First-principles data

Formula; Case; Method; Internuclear separation R(Cr–O) [angstrom]; Cr–F interatomic distance (central atom to ligand) [angstrom]; F-Cr-F bond angle [degrees]; F–Cr–O valence angle [degrees]
gaseous CrOF3⁺; singlet, cation of: trifluorooxochromium; ωB97X-D3(BJ); 1.488; 1.638; 111; 108